DFT results

r2SCAN+rVV10 run on CrPSe4 [C2/m] finished: exfoliation energy = 17.8 meV/Å², exfoliation energy = 65 meV/atom, layer ionisation energy = 5.62 eV, layer electron affinity = 4.89 eV
r2SCAN+U run on murdochite-type Ni6MnO8 [Fm-3m], (100) surface, ending in Ni2MnO4 over O and, on the other side, ending in O over Ni4O2 finished: mean surface energy = 1.18 J/m², filled surface states above valence top = 0.32 eV, empty surface states below conduction bottom = 0.63 eV, mean tensile surface stress averaged over directions = 2.6 N/m
r2SCAN with HSE06 band edges run on β-cesium sulfate, Cd dopant on a Cs site, Wyckoff 4c, x = 0.33, y = 0.25, z = 0.91, in the chemical potential limit that most favors the defect finished: formation energy with Fermi level at valence band top (charge +1) = -1.56 eV, formation energy with Fermi level at valence band top (charge 0) = 1.90 eV, formation energy with Fermi level at valence band top (charge -1) = 5.16 eV, formation energy with Fermi level at valence band top (charge -2) = 12.51 eV
HSE06 run on BaMnAsF [P4/nmm], (101) surface, As termination above MnF, from the bulk band edges finished: ionization energy = 4.69 eV
r²SCAN run on NaEuAsS4 [Ama2], (110) surface, S termination above S and S, from the bulk band edges finished: electron affinity = 4.36 eV
HSE06 run on monoclinic ZrO2 [P21/c], interstitial F next to interstitial F finished: metastable transition level above valence band (-1/-2) = 1.52 eV, metastable transition level below conduction band (-1/-2) = 3.69 eV
r2SCAN+U run on Mg3VO4 [P2/c] finished: volume = 9.5 Å³/atom
r2SCAN with HSE06 band edges run on MgBeSn2P4 [I-4], vacant Mg site (remark: further charges may be stable) finished: unpaired electrons (charge +2) = 0.00, unpaired electrons (charge +1) = 1, unpaired electrons (charge 0) = 0.00, unpaired electrons (charge -2) = 0.00
r2SCAN with HSE06 band edges run on Sr2P2S6 [P21/c], Se dopant on a S site, Wyck. 4e, frac. coords 0.28 0.69 0.96, defect's lowest-energy growth limit (remark: further charges may be stable) finished: formation energy with Fermi level at valence band top (charge +2) = -0.42 eV, formation energy with Fermi level at valence band top (charge +1) = -0.35 eV, formation energy with Fermi level at valence band top (charge 0) = 0.02 eV
r2SCAN with HSE06 band edges run on cadmium pyroborate [P-1], O self-interstitial finished: unpaired electrons (charge +1) = 1, unpaired electrons (charge 0) = 0.00, unpaired electrons (charge -1) = 1, unpaired electrons (charge -2) = 0.00
r2SCAN with HSE06 band edges run on Cu2AlBSe4 [I-4], vacant Se site, under the most favorable growth conditions for the defect finished: formation energy with Fermi level at valence band top (charge +2) = 1.72 eV, formation energy with Fermi level at valence band top (charge +1) = 2.89 eV, formation energy with Fermi level at valence band top (charge 0) = 2.62 eV, formation energy with Fermi level at valence band top (charge -1) = 3.91 eV, formation energy with Fermi level at valence band top (charge -2) = 5.78 eV
r2SCAN+rVV10 run on TeSe [P1], self-trapped electron polaron (remark: no self-trapped carrier was found) finished: trapping energy = 0.00 eV
r²SCAN run on YRh2Ge2 [I4/mmm], (001) surface, half a layer of Y termination above Ge finished: tensile surface stress averaged over directions = 0.7 N/m
HSE06 run on LiBeP [P4/nmm], Be self-interstitial (remark: further charges may be stable) finished: transition level above valence band (+2/-1) = 1.36 eV, transition level below conduction band (+2/-1) = 0.41 eV
r²SCAN run on Y2Sc2O [P4/mmm], (100) surface, YSc termination above YScO finished: work function = 3.32 eV
r²SCAN run on NiIr2F9 [P321], (0001) surface, half a layer of F termination above Ir, 3 F and Ni finished: work function = 7.65 eV
HSE06 run on phosphorus heptabromide [Pnma], (110) surface, Br termination above half a layer of Br, Br, P, half a layer of Br, 2 Br and Br, from the bulk band edges finished: ionization energy = 6.75 eV
r²SCAN run on YRhGa [Pnma], (001) surface, ending in Y over Rh finished: work function = 3.03 eV
r²SCAN run on titanium orthosilicate [F-43m], (110) surface, O termination above TiSiO2 finished: surface energy = 1.30 J/m2
HSE06 run on Ca2MnWO6 [P21/c], (001) surface, O termination above O and MnW, from the bulk band edges finished: electron affinity = 2.90 eV
r²SCAN run on kravtsovite (PdAg2S), (110) surface, Ag termination above S, Ag and 2 Pd finished: tensile surface stress averaged over directions = 1.9 N/m
HSE06 run on Sr2MnSi2O7 [P-421m], (100) surface, ending in O over Sr, from the bulk band edges finished: electron affinity = 1.94 eV
r2SCAN with HSE06 band edges run on ordered Cd0.125Zn0.875Se [F-43m], Cd antisite on the Zn site, Wyckoff position 4b at (0.5, 0.5, 0.5), most favourable chemical potential limit for the defect finished: formation energy with Fermi level in mid gap = 0.00 eV
r²SCAN run on YZnSn [P63/mmc], (10-14) surface, Zn termination above Sn finished: work function = 4.16 eV
r2SCAN+U run on LaMoO4 [C2/c], (11-1) surface, ending in half a plane of O over Mo, O, O, La, O, O, La, O, O, Mo, 2 O and Mo, from the bulk band edges finished: ionization energy = 6.02 eV
HSE06 run on BSeF [Pm] finished: computed layer band gap = 4.46 eV
r2SCAN+rVV10 with HSE06 band edges run on C8H7KO2S [P21/c], vacant H site, Wyckoff 4e, x = 0.34, y = 0.21, z = 0.29, equilibrated with the competing phases the compound would decompose into finished: formation energy with Fermi level in mid gap = 1.76 eV
r²SCAN run on Mg1.476Pd0.524Si [Fm-3m], random mixed crystal (remark: The cell didn't keep the structure that is given, since its atoms moved up to 1.1 Å from their sites, so its values are those of a distorted form) finished: formation energy = -0.22 eV/atom
r²SCAN run on ordered Ga0.5Al0.5BO3 [R-3], (01-12) surface, half a layer of O termination above half a layer of B2O2, half a layer of O and GaAl, from the bulk band edges finished: ionization energy = 8.85 eV
r2SCAN with HSE06 band edges run on ZnSnAsP [I212121], vacant Zn site, under the most favorable growth conditions for the defect (remark: further charges may be stable) finished: formation energy with Fermi level in mid gap = 1.66 eV
HSE06 run on CdZnSe2 [P-4m2], In on Cd's site finished: transition level above valence band (+1/0) = 1.82 eV, transition level below conduction band (+1/0) = 0.02 eV
r²SCAN run on AgMoO2(PO4) [P21/c], (001) surface, Ag (out of AgO2) termination above half a layer of O, O, 2 O (out of AgO2) and AgMo2OP finished: computed gap at face = 1.85 eV